Computed values

rhodium adatom on Rh(111) with preadsorbed nitrogen at an areal density of 6.0 N atoms/nm², simulation cell of 1.01 nm² in the surface plane
functional: optB88-vdW//rev-vdW-DF2
remark: the same calculation in rev-vdW-DF2 missed its lab check on clean surfaces; the layer has a lower arrangement that the search missed
ΔEf (reference: Rh(s)): 1.02 eV
change in adsorption energy relative to the clean surface (positive = weaker binding): -0.45 eV

Mo(PF2)2(PF3)3 adsorbed on Mo(110)
functional: r²SCAN+rVV10//rev-vdW-DF2
remark: the same calculation in rev-vdW-DF2 missed its lab check; a bond is so stretched that an adsorbate may be little more than its pieces; some starts fell apart, so it may be short-lived
formation energy (reference phases: Mo(s), HF(g), PH3(g), H2(g)): -13.74 eV

SiH adsorbed on Si-terminated ZrSi2(021) (axes c < a < b)
functional: r²SCAN+rVV10//rev-vdW-DF2
remark: the same calculation in rev-vdW-DF2 missed its lab check
formation energy relative to SiH4(g) and H2(g): -0.86 eV

Ta((CH3)3CN)(N(CH3)2)2 adsorbed on Al-terminated Al3Ta(110)
functional: r²SCAN+rVV10//rev-vdW-DF2
remark: the same calculation in rev-vdW-DF2 missed its lab check
formation energy (reference phases: Ta(s), CH4(g), NH3(g), H2(g)): 4.61 eV

Mo(PF3)5* on Si-terminated tetragonal MoSi2(112) precovered with 15.7 Si*/nm², simulation cell of 1.65 nm² in the surface plane
functional: RPBE//rev-vdW-DF2
remark: the same calculation in rev-vdW-DF2 missed its lab check on clean surfaces; the surface itself rearranges; the layer rearranges into a lower form than its reference; the search may have missed a lower arrangement of the layer; the layer is metastable
formation energy (reference phases: Mo(s), HF(g), PH3(g), H2(g)): -7.05 eV
change in adsorption energy relative to the clean surface (positive = weaker binding): -1.06 eV

CH3CH adsorbate on Pt(111)
functional: optB88-vdW//rev-vdW-DF2
remark: the same calculation in rev-vdW-DF2 missed its lab check
formation energy relative to CH4(g) and H2(g): 1.16 eV

interstitial Cl in amorphous In-Zn oxide (In:Zn = 1:3), at a site where it rests at charge -1 as a chloride ion, with Cl bonded to Zn at 2.26 Å, Zn at 2.62 Å, Zn at 2.79 Å, In at 2.83 Å, Fermi level at the conduction band minimum, against ½Cl2
functional: HSE06
remark: a learned potential made the glass; not checked against measurements; one site in one model; includes a lasting rearrangement of the glass
formation energy of the defect in the -1 charge state: -0.07 eV

peroxide O-O bond arising from self-trapping of holes (net charge +2) in amorphous In-Ga-Zn-O with [In]:[Ga]:[Zn] = 3:1:2, on atoms within a few Å of an O site at the top of the valence band, originally bonded to Ga at 1.86 Å, Zn at 1.98 Å, Zn at 2.16 Å, In at 2.21 Å, Fermi level at the conduction band minimum, against the perfect film
functional: r2SCAN
remark: a learned potential made the glass; not checked against measurements, and a related check on crystals missed; one site in one model; the holes would rather be in the valence band
formation energy of the defect in the +2 charge state: 2.18 eV

N_O in amorphous Ga-Zn oxide (Ga:Zn = 2:1), for EF at the conduction band minimum and ½N2 and ½O2 reservoirs, at the oxygen site formerly bound to gallium at 1.83 and 1.94 Å and zinc at 2.09 Å
functional: HISS
remark: a learned potential made the glass; not checked against measurements, and a related check on crystals missed; a single hole may be bound too weakly; one site in one model
formation energy of the defect in the 0 charge state: 5.04 eV

F_O in amorphous Ga-Zn oxide (Ga:Zn = 5:1), for EF at the conduction band minimum and ½F2 and ½O2 reservoirs, at the oxygen site formerly bound to gallium at 1.80 and 1.83 Å and zinc at 2.03 Å
functional: HSE06 (relaxed in HSE06)
remark: a learned potential made the glass; not checked against measurements; one site in one model; the ion has left its site, so it's more like an interstitial near a neutral vacancy
formation energy of the defect in the -1 charge state: -0.12 eV

a-InGaZnO (In:Ga:Zn = 1:1:2) with one O atom replaced by N, O site, original bond lengths Ga–O 1.90 Å, Zn–O 2.08 and 2.25 Å, In–O 2.09 Å, EF at the CBM, referenced to ½N2 and ½O2
functional: HSE06 (relaxed in HSE06)
remark: a learned potential made the glass; not checked against measurements, and a related check on crystals missed; one site in one model
formation energy of the defect in the +1 charge state: 6.11 eV
formation energy of the defect in the 0 charge state: 4.63 eV
formation energy of the defect in the -1 charge state: 3.06 eV

a-InGaZnO (In:Ga:Zn = 5:1:3) with one O atom replaced by Cl, O site, original bond lengths Zn–O 1.99 Å, In–O 2.08 Å, Zn–O 2.12 Å, In–O 2.19 Å, EF at the CBM, referenced to ½Cl2 and ½O2
functional: HISS
remark: a learned potential made the glass; not checked against measurements; one site in one model; may include the glass's own relaxation
formation energy of the defect in the +1 charge state: 1.64 eV

atomic H adsorbed on Al/Ni-terminated NiAl(110) precovered with 4.3 CN per nm², simulation cell of 0.94 nm² in the surface plane
functional: r²SCAN+rVV10//rev-vdW-DF2
remark: the same calculation in rev-vdW-DF2 missed its lab check on clean surfaces; the search may have missed a lower arrangement of the layer
E_form (ref. H2(g)): -0.38 eV
change in adsorption energy relative to the clean surface (positive = weaker binding): 0.07 eV

a-InGaZnO (In:Ga:Zn = 2:1:2) with one O atom replaced by N, O site with d(O–Ga) = 1.90 Å and d(O–Zn) = 2.05, 2.05, 2.05 Å in the defect-free cell, εF at CBM, μ = ½E(N2) and ½E(O2)
functional: HSE06
remark: a learned potential made the glass; not checked against measurements, and a related check on crystals missed; a single hole may be bound too weakly; one site in one model
formation energy of the defect in the 0 charge state: 4.56 eV

O_i defect in amorphous In-Zn oxide, cation ratio In:Zn = 1:2, at a site where it rests at charge 0 as a peroxide ion, with O bonded to Zn at 2.00 Å, Zn at 2.07 Å, In at 2.24 Å, and O bonded to In at 2.19 Å, In at 2.51 Å, Fermi level at the conduction band minimum, against ½O2
functional: HISS
remark: a learned potential made the glass; not checked against measurements, and a related check on crystals missed; one site in one model
formation energy of the defect in the 0 charge state: 0.48 eV
formation energy of the defect in the -2 charge state: -1.95 eV

PH adsorbate on Ir(111)
functional: optB88-vdW//rev-vdW-DF2
remark: the same calculation in rev-vdW-DF2 missed its lab check
formation energy relative to PH3(g) and H2(g): -2.16 eV

one added water molecule (whole or as two hydroxyls) in amorphous In-Zn oxide (In:Zn = 1:1), at a site beside a void where it rests at charge 0 as two hydroxyls, with O bonded to Zn at 1.95 Å, Zn at 2.12 Å, In at 2.15 Å, and O bonded to Zn at 2.01 Å, Zn at 2.14 Å, Zn at 2.23 Å, Fermi level at the conduction band minimum, against water vapour
functional: DD-PBE0
remark: a learned potential made the glass; not checked against measurements, and a related check on crystals missed; without dispersion; one site in one model; includes a lasting rearrangement of the glass
formation energy of the defect in the 0 charge state: -0.62 eV

Ru(dmbd)(CO) adsorbed on Ru(10-11), dmbd: 2,3-dimethylbutadiene
functional: rev-vdW-DF2
remark: this method missed its lab check
formation energy (reference phases: Ru(s), CH4(g), H2O(g), H2(g)): 4.59 eV

CCCC(CF2)O(ads) on Al-terminated CuAl2(001), θ phase
functional: r²SCAN+rVV10//rev-vdW-DF2
remark: the same calculation in rev-vdW-DF2 missed its lab check
formation energy relative to CH4(g), H2O(g), HF(g) and H2(g): 9.12 eV

Zn(C2H5) adsorbate on Co(0001)
functional: RPBE//rev-vdW-DF2
remark: the same calculation in rev-vdW-DF2 missed its lab check
formation energy referenced to solid Zn and gas-phase CH4 and H2: 1.13 eV

RuCl(CO)3 adsorption on Ru/Si-terminated CsCl-type RuSi(110)
functional: r²SCAN+rVV10//rev-vdW-DF2
remark: the same calculation in rev-vdW-DF2 missed its lab check; some starts fell apart, so it may be short-lived
formation energy relative to Ru(s), CH4(g), H2O(g), HCl(g) and H2(g): 4.04 eV

interstitial H near the Si(110)/SiO2 interface, 7.7 Å into the Si from interface 1, bonded to 2 Si at charge +1, bonded to 1 Si at charge -1, Fermi level at the VBM of Si, against H2 molecules
functional: HISS
remark: one site in one model; not checked against measurements
formation energy, charge state +1: 0.70 eV
formation energy, charge state 0: 1.93 eV
formation energy, charge state -1: 2.83 eV

SiHCl2/C54-TiSi2(111) (Si termination, N(CH3)2 precoverage 3.7 nm⁻²), simulation cell of 1.36 nm² in the surface plane
functional: optB88-vdW//rev-vdW-DF2
remark: the same calculation in rev-vdW-DF2 missed its lab check on clean surfaces; the layer rearranges into a higher form than its reference, and a lower one may exist
ΔE_form with HCl, SiH4 and H2 gases as the energy reference: -2.15 eV
change in adsorption energy relative to the clean surface (positive = weaker binding): 0.20 eV

SiH3 adsorbed on Ni-terminated δ-Ni2Si(100) (axes b < a < c)
functional: optB88-vdW//rev-vdW-DF2
remark: the same calculation in rev-vdW-DF2 missed its lab check
formation energy relative to SiH4(g) and H2(g): -1.64 eV

CH2CHCH2O adsorbed on Cu(111)
functional: rev-vdW-DF2
remark: this method missed its lab check
ΔE_form with CH4, H2O and H2 gases as the energy reference: 3.39 eV

CH2NC adsorbed on Si-terminated IrSi(011) (axes b < a < c)
functional: RPBE//rev-vdW-DF2
remark: the same calculation in rev-vdW-DF2 missed its lab check
ΔE_form with CH4, NH3 and H2 gases as the energy reference: 3.71 eV

missing O atom near the interface of amorphous La2O3 with amorphous HfO2, d = 3.5 Å into a-La2O3 from interface 2, 4 La nearest neighbors, EF − EV(a-La2O3) = 0, O2-molecule chemical potential
functional: HISS
remark: one site in one model; includes a wider rearrangement of the stack; not converged with the cell's size; not checked against measurements
formation energy, charge state 0: 6.32 eV

N_O in a-Ga2O3, O site, originally CN = 3 with r(O–Ga) = 1.85, 1.85, 1.96 Å, EC − EF = 0, w.r.t. ½N2 and ½O2
functional: HSE06 (relaxed in HSE06)
remark: a learned potential made the glass; not checked against measurements, and a related check on crystals missed; one site in one model
formation energy of the defect in the +1 charge state: 6.57 eV
formation energy of the defect in the 0 charge state: 5.03 eV
formation energy of the defect in the -1 charge state: 3.79 eV

peroxide O-O bond arising from self-trapping of holes (net charge +2) in amorphous In-Ga-Zn-O with [In]:[Ga]:[Zn] = 1:3:6, on atoms within a few Å of an O site at the top of the valence band, originally bonded to Zn at 1.96 Å, Zn at 1.96 Å, Zn at 2.02 Å, Zn at 2.04 Å, Fermi level at the conduction band minimum, against the perfect film
functional: HSE06 (relaxed in HSE06)
remark: a learned potential made the glass; not checked against measurements, and a related check on crystals missed; one site in one model
formation energy of the defect in the +2 charge state: 3.43 eV

Ir(C2H4)2Cp adsorbed on Al/Ir-terminated IrAl(110)
functional: rev-vdW-DF2
remark: this method missed its lab check
formation energy (against Ir(C2H4)2Cp(g)): -0.66 eV
formation energy referenced to solid Ir and gas-phase CH4 and H2: 10.13 eV

interstitial H near the Si(001)/Si2N2O interface, 4.5 Å into the amorphous Si2N2O from interface 2, bonded to 1 N at charge +1, bonded to 2 Si at charge -1, Fermi level at the VBM of Si, against H2 molecules
functional: HISS
remark: one site in one model; not checked against measurements
formation energy, charge state 0: 2.72 eV
formation energy, charge state -1: 2.83 eV

Co(CH3C(CH2)CH3)Cl adsorbed on Al/Co-terminated CoAl(110)
functional: RPBE//rev-vdW-DF2
remark: the same calculation in rev-vdW-DF2 missed its lab check
formation energy (reference phases: Co(s), CH4(g), HCl(g), H2(g)): 3.38 eV